DFT (r2SCAN) predicts that the Σ13 (111) twist grain boundary in diamond-cubic Si has a minimum Si-Si distance of 2.29 Å. DFT (r2SCAN) predicts that TiSi2 [Fddd] (C54 structure, axes b < a < c, in shear on (001) along [010], other stresses relaxed) (remark: past the first instability in r2SCAN) has a min. Si-Si distance at max. stress (neighbors defined at zero strain) of 2.48 Å, a d_max(Si–Si) at peak stress over the neighbour pairs of the undeformed lattice of 2.78 Å, a shortest Ti–Si bond length at peak stress among bonds present in the unstrained crystal of 2.51 Å and a length of the longest original Ti–Si bond at the stress maximum of 2.79 Å. DFT (r2SCAN) gives molybdenum disilicide [I4/mmm] (C11b structure, (110)[11̄1] shear at a constant hydrostatic pressure of 4 GPa, other stress components relaxed, stress and strain relative to the hydrostatic state) a min. Si-Si distance at max. stress (neighbors defined at zero strain) of 2.5 Å, a d_max(Si–Si) at peak stress over the neighbour pairs of the undeformed lattice of 2.96 Å, a shortest Mo–Si bond length at peak stress among bonds present in the unstrained crystal of 2.52 Å and a length of the longest original Mo–Si bond at the stress maximum of 2.91 Å. DFT (r2SCAN) predicts that the (105)[010] symmetric tilt grain boundary in C11b WSi2 has a shortest Si–Si interatomic distance of 2.30 Å, a closest Si-W approach of 2.43 Å and a shortest W–W interatomic distance of 3.15 Å.